Simulation summary

* 2 ML of pseudomorphic Zn on Cu(100): r2SCAN+rVV10 (remark: the added element's arrangement is assumed) work function 4.56 eV